Q: What does DFT-PBEsol give for ordered Mg0.5Cd0.25Zn0.25O (R-3m, rhombohedral) (uniaxial [0001] strain of +3%)?
A: The lattice constant a is 3.050 Å, the lattice constant c is 31.29 Å, the density is 5.739 g/cm³, the mean distance to the nearest neighbour is 2.160 Å, the shortest distance from Mg to its first shell of neighbours is 2.122 Å and the longest distance from Mg to its first shell of neighbours is 2.138 Å.

Task: estimate the DFT-PBEsol result for YZrIr2Al (I-4m2, tetragonal) (uniaxial [001] strain of -2.4%).
Answer: lowest optical phonon at the zone centre (negative if imaginary) 86.56 cm⁻¹

Task: estimate the MACE-MPA-0 (machine-learned potential) result for TaCo (Pm-3m, cubic) (constrained to the VCo lattice) (remark: without LO-TO splitting).
Answer: top optical phonon 234 cm-1

Q: What does hybrid DFT (HSE06) give for K3MgCoBiO6 (C2)?
A: The highest zone-centre vibration of the computed cell is 560.9 cm⁻¹, the largest spin moment on one atom is 2.720 μB and the energy of mixing from K3Mg2BiO6 and K3Co2BiO6 in the C2/m structure is -1.300 meV/atom.